First-principles data

Task: estimate the HISS result for N on the O site (N_O) in MgO in Fm-3m (spin magnetic moments of 2 and 1 μB in charge states +1 and 0, respectively) (remark: such values missed their lab check).
Answer: vertical emission energy for radiative capture of an electron by the defect in charge state +1 4.80 eV, E_abs for electron photoemission to the conduction band from q = 0 (vertical) 7.47 eV, Eem for hole capture at q = 0 (vertical, if radiative) 0.34 eV and vertical absorption energy for exciting a valence band electron to the defect at charge +1 3.01 eV

Task: estimate the HISS result for the complex formed by a substitutional Au atom and interstitial vanadium in diamond cubic Si (spin magnetic moments of 2 and 1 μB in charge states +2 and +1, respectively) (remark: may be a broken-symmetry spin state; such values missed their lab check).
Answer: vertical emission energy for radiative capture of an electron by the defect in charge state +2 1.13 eV, E_abs for electron photoemission to the conduction band from q = +1 (vertical) 1.35 eV, Eem for hole capture at q = +1 (vertical, if radiative) 0.07 eV and vertical absorption energy for exciting a valence band electron to the defect at charge +2 0.29 eV

Task: estimate the DD-r2SCAN result for the complex formed by B on the Si site and C on the N site (B_Si–C_N) in β-Si₃N₄ (N site surrounded by 3 Si atoms averaging 1.73 Å away, m_tot(q = 0) = 0 μB, m_tot(q = -1) = 1 μB) (remark: such values missed their lab check).
Answer: vertical emission energy for radiative capture of an electron by the defect in charge state 0 1.48 eV, E_abs for electron photoemission to the conduction band from q = -1 (vertical) 5.83 eV, Eem for hole capture at q = -1 (vertical, if radiative) 1.12 eV and vertical absorption energy for exciting a valence band electron to the defect at charge 0 5.47 eV

Q: What does HSE give for the complex formed by N on the O site and a missing O atom (N_O–v_O) in bixbyite In₂O₃ (net spin moment: 1 μB for charge +2, 0 μB for charge +1, metastable defect configuration for charge +2) (remark: one charge is never the lowest (negative U); such energies were too low in their lab check)?
A: The vertical emission energy for radiative capture of an electron by the defect in charge state +2 is 0.61 eV and the E_abs for electron photoemission to the conduction band from q = +1 (vertical) is 2.58 eV.

Task: estimate the HISS result for a native O interstitial (Oᵢ) in HfZrO₄ in Pc (spin magnetic moments of 1 and 0 μB in charge states -1 and -2, respectively) (remark: one charge is never the lowest (negative U); such values missed their lab check).
Answer: vertical emission energy for radiative capture of an electron by the defect in charge state -1 2.24 eV and E_abs for electron photoemission to the conduction band from q = -2 (vertical) 5.94 eV

Task: estimate the r²SCAN result for the complex formed by a Ga-on-As antisite and interstitial H (Ga_As–Hᵢ) in zinc-blende GaAs (spin magnetic moments of 0 and 1 μB in charge states +1 and 0, respectively) (remark: the spin is unsure; such energies were too low in their lab check).
Answer: vertical emission energy for radiative capture of an electron by the defect in charge state +1 0.85 eV and vertical absorption energy for exciting a valence band electron to the defect at charge +1 0.10 eV

Task: estimate the DD-r2SCAN result for the complex formed by a missing O atom and interstitial H (v_O–Hᵢ) in monoclinic HfO₂ in P2₁/c (3-coordinate O site, mean O–Hf bond length 2.08 Å, spin-only moments 1 μB (charge 0) and 0 μB (charge -1), charge -1 in a higher-lying local minimum) (remark: one charge is never the lowest (negative U); the host also self-traps holes; such values missed their lab check).
Answer: Eem for hole capture at q = -1 (vertical, if radiative) 4.01 eV

Task: estimate the HISS result for the complex formed by interstitial H and a native O interstitial (Hᵢ–Oᵢ) in monoclinic Ga₂O₃ (spin magnetic moments of 1 and 0 μB in charge states +2 and +1, respectively) (remark: the pair isn't bound at some charges; such values missed their lab check).
Answer: vertical emission energy for radiative capture of an electron by the defect in charge state +2 2.10 eV

Task: estimate the DD-r2SCAN result for a vacancy of Al in rhombohedral LaAlO3 in R-3c (net spin 1 μB at charge 0 and 0 μB at charge -1) (remark: the same atoms are lower as another defect; one charge is never the lowest (negative U); such values missed their lab check).
Answer: vertical emission energy for radiative capture of an electron by the defect in charge state 0 2.98 eV, E_abs for electron photoemission to the conduction band from q = -1 (vertical) 6.04 eV, Eem for hole capture at q = -1 (vertical, if radiative) 0.21 eV and vertical absorption energy for exciting a valence band electron to the defect at charge 0 3.26 eV

Q: What does HSE give for Se on the O site (Se_O) in monoclinic ZrO₂ in P2₁/c (4-coordinate O site, mean O–Zr bond length 2.21 Å, spin-only moments 0 μB (charge +4) and 1 μB (charge +3), charge +3 in a higher-lying local minimum) (remark: it has rearranged away from the named sites; one charge is never the lowest (negative U); the host also self-traps holes; such energies were too low in their lab check)?
A: The Eem for hole capture at q = +3 (vertical, if radiative) is 0.68 eV and the vertical absorption energy for exciting a valence band electron to the defect at charge +4 is 4.65 eV.

Task: estimate the DD-r2SCAN result for C on Si's site next to a vacancy of Si in 4H-SiC in P63mc (on the hexagonal site of Si and the hexagonal site of Si, net spin 1 μB at charge +1 and 0 μB at charge 0) (remark: the same atoms are lower as another defect; may be a broken-symmetry spin state; the spin is unsure; such values missed their lab check).
Answer: vertical emission energy for radiative capture of an electron by the defect in charge state +1 2.10 eV and vertical absorption energy for exciting a valence band electron to the defect at charge +1 1.40 eV

Task: estimate the DD-r2SCAN result for vanadium (V, which isn't a vacancy) on Y's site in cubic Y2O3 in Ia-3 (on the Y site with 6 O neighbours at a mean 2.28 Å, net spin 0 μB at charge +2 and 1 μB at charge +1) (remark: the host also self-traps holes; such values missed their lab check).
Answer: Eem for hole capture at q = +1 (vertical, if radiative) 0.99 eV and vertical absorption energy for exciting a valence band electron to the defect at charge +2 3.85 eV

Q: What does DD-r2SCAN give for the complex formed by Ge on the Al site and a missing N atom (Ge_Al–v_N) in w-AlN (spin magnetic moments of 0 and 1 μB in charge states -2 and -3, respectively) (remark: such values missed their lab check)?
A: The vertical emission energy for radiative capture of an electron by the defect in charge state -2 is 0.42 eV, the E_abs for electron photoemission to the conduction band from q = -3 (vertical) is 2.31 eV, the Eem for hole capture at q = -3 (vertical, if radiative) is 4.34 eV and the vertical absorption energy for exciting a valence band electron to the defect at charge -2 is 6.23 eV.

Q: What does DD-r2SCAN give for the complex formed by Cd on the Ga site and Mg on the Ga site (Cd_Ga–Mg_Ga) in hexagonal GaN (spin magnetic moments of 2 and 1 μB in charge states 0 and -1, respectively) (remark: such values missed their lab check)?
A: The vertical emission energy for radiative capture of an electron by the defect in charge state 0 is 2.65 eV and the vertical absorption energy for exciting a valence band electron to the defect at charge 0 is 1.04 eV.

Q: What does DD-r2SCAN give for Sc on the Si site (Sc_Si) in sinoite (Si₂N₂O) (spin magnetic moments of 2 and 1 μB in charge states +1 and 0, respectively) (remark: such values missed their lab check)?
A: The vertical emission energy for radiative capture of an electron by the defect in charge state +1 is 6.01 eV and the vertical absorption energy for exciting a valence band electron to the defect at charge +1 is 2.04 eV.

Q: What does DD-r2SCAN give for Cu on the La site (Cu_La) in hexagonal La₂O₃ (spin magnetic moments of 2 and 1 μB in charge states +2 and +1, respectively) (remark: it has rearranged away from the named sites; the same atoms are lower as another defect; such values missed their lab check)?
A: The vertical emission energy for radiative capture of an electron by the defect in charge state +2 is 3.80 eV.

Task: estimate the HISS result for Co on the Al site (Co_Al) in α-Al₂O₃ (net spin moment: 2 μB for charge 0, 3 μB for charge -1, metastable defect configuration for charge 0) (remark: a lower electronic state was found; such values missed their lab check).
Answer: vertical emission energy for radiative capture of an electron by the defect in charge state 0 4.97 eV, E_abs for electron photoemission to the conduction band from q = -1 (vertical) 7.99 eV, Eem for hole capture at q = -1 (vertical, if radiative) 1.46 eV and vertical absorption energy for exciting a valence band electron to the defect at charge 0 4.47 eV

Q: What does HISS give for Pb on the Zn site (Pb_Zn) in zinc-blende ZnSe in F-43m (spin magnetic moments of 1 and 0 μB in charge states +1 and 0, respectively) (remark: such values missed their lab check)?
A: The vertical emission energy for radiative capture of an electron by the defect in charge state +1 is 1.37 eV, the E_abs for electron photoemission to the conduction band from q = 0 (vertical) is 2.08 eV, the Eem for hole capture at q = 0 (vertical, if radiative) is 0.78 eV and the vertical absorption energy for exciting a valence band electron to the defect at charge +1 is 1.49 eV.

Q: What does HSE give for the complex formed by Ge on the Si site and a missing O atom (Ge_Si–v_O) in α-quartz SiO₂ (net spin moment: 1 μB for charge +1, 0 μB for charge 0, metastable defect configuration for charge +1) (remark: one charge is never the lowest (negative U); such energies were too low in their lab check)?
A: The vertical emission energy for radiative capture of an electron by the defect in charge state +1 is 4.46 eV and the vertical absorption energy for exciting a valence band electron to the defect at charge +1 is 3.37 eV.

Task: estimate the HISS result for the complex formed by Ag on the Zn site and a missing O atom (Ag_Zn–v_O) in zincite (ZnO) (spin magnetic moments of 1 and 0 μB in charge states 0 and -1, respectively) (remark: one charge is never the lowest (negative U); such values missed their lab check).
Answer: vertical emission energy for radiative capture of an electron by the defect in charge state 0 0.25 eV, E_abs for electron photoemission to the conduction band from q = -1 (vertical) 2.16 eV, Eem for hole capture at q = -1 (vertical, if radiative) 1.30 eV and vertical absorption energy for exciting a valence band electron to the defect at charge 0 3.21 eV

Task: estimate the r²SCAN result for Hf on In's site next to a vacancy of Ga in InGaZnO4 in P2/m (with its cations ordered, on the In site with 6 O neighbours at a mean 2.19 Å, net spin 1 μB at charge +1 and 2 μB at charge 0, in a metastable form at charge +1) (remark: may be a broken-symmetry spin state; one charge is never the lowest (negative U); one charge would lose its carrier to a band; such energies were too low in their lab check).
Answer: vertical emission energy for radiative capture of an electron by the defect in charge state +1 1.58 eV and vertical absorption energy for exciting a valence band electron to the defect at charge +1 0.21 eV